DFT (r2SCAN) predicts that La6PdAu2 intermetallic (P21/c, #14) has a ⟨V_Bader⟩(La) of 30.9 Å^3, a ⟨V_Bader⟩(Pd) of 30.6 Å^3 and a ⟨V_Bader⟩(Au) of 38.0 Å^3.
DFT (r2SCAN) predicts that Dy4Co3Ga16 (P4/mmm) has a maximum ρλ over the transport axes of 101 ×10⁻¹⁶ Ω m².
DFT (r2SCAN) predicts that Mn4Co8Ga3Al intermetallic (R-3m, #166) has a 3d-projected electron count per Mn site in the occupied bands of 5.7, a barycentre of the filled part of the Mn 3d band referenced to the Fermi energy of -2.39 eV, a 3d-projected electron count per Co site in the occupied bands of 7.9, a barycentre of the filled part of the Co 3d band referenced to the Fermi energy of -1.90 eV, a 4s-projected electron count per Ga site in the occupied bands of 1.3 and a barycentre of the filled part of the Ga 4s band referenced to the Fermi energy of -7.61 eV.
r2SCAN+rVV10 predicts that the rubidium gallium phosphide Rb3GaP2 (Ibam, #72) has a formation enthalpy of -0.51 eV/atom.